According to r²SCAN+SOC, V4NiRh4 [I4/mmm] has a vanadium orbital moment m_orb for the [0 1 −0.23] spin direction of -0.006 Bohr magnetons and a nickel orbital moment m_orb for the [0 1 −0.23] spin direction of 0.002 Bohr magnetons. According to r²SCAN+rVV10, BaCaRh2Si2 [P4mm, No. 99] has an unsigned quadrupole coupling constant (QCC) of Ca of 0.758 MHz, a highest Ca NQR frequency of 0.162 MHz, an electric field gradient (EFG) V_zz at rhodium nuclei of 1.79 ×10²¹ V/m² and an EFG asymmetry parameter η at the Rh site of 0.10. At the DFT-r2SCAN level, Ca6LaZn2 [C2/m, No. 12] shows an electric field gradient (EFG) V_zz at lanthanum nuclei of -7.58 ×10²¹ V/m², an EFG asymmetry parameter η at the La site of 0.18, an unsigned quadrupole coupling constant (QCC) of La of 37.7 MHz, a highest La NQR frequency of 8.06 MHz, an electric field gradient (EFG) V_zz at zinc nuclei of -1.63 ×10²¹ V/m² and an EFG asymmetry parameter η at the Zn site of 0.43. At the DFT-r2SCAN level, Ba12Zn6Al [Im-3] shows an unsigned quadrupole coupling constant (QCC) of Zn of 9.50 MHz, a highest Zn NQR frequency of 2.55 MHz and an electric field gradient (EFG) V_zz at aluminum nuclei of 0.00 ×10²¹ V/m². According to r²SCAN with HSE06 band edges, interstitial Cu in CuNbO3 [C2/m] (in the growth that favours it most) (remark: further charges may be stable) has a formation energy (E_F = E_g/2) of 0.72 eV. According to r²SCAN with HSE06 band edges, a vacant O site (Va_O) in CdGaON [Pca21, No. 29] (at the chemical potentials of the host's decomposition phases) (remark: further charges may be stable) has a defect formation energy of the +1 charge state for E_F at the valence band edge of 0.05 eV and a defect formation energy of the 0 charge state for E_F at the valence band edge of 0.99 eV. According to r²SCAN+SOC, VWFe4 [P-3m1, No. 164] has a magnetic anisotropy energy density of 1.21 MJ/m³, an E_MAE of 0.12 meV per magnetic atom, an anisotropy field of 2.7 T, a hardness parameter κ of 1.11 and a theoretical maximum energy product of 245 kJ/m³. At the r²SCAN+rVV10 level, K2PbPuTe4 [P2/m] shows a calculated band gap with SOC of 0.25 eV. At the r²SCAN+rVV10 level, K3Pm3US8 [R-3m, No. 166] (remark: 4f levels left out) shows a formation energy per atom including spin-orbit coupling of -2.075 eV per atom. At the DFT-HSE06 level, Ba3LaO4 [Pmn21, No. 31] shows a calculated direct band gap of 0.70 eV. According to HSE06+SOC, n-type carriers in Ba4ZrTi3O12 [R-3m, No. 166] has a peak τ-scaled power factor σS²/τ at 300 K of 4.1 ×10¹⁰ W/(m K² s). According to r²SCAN+SOC, Hf6FeSi2 [P-62m, No. 189] has an E_MAE of 1.1 meV per magnetic atom.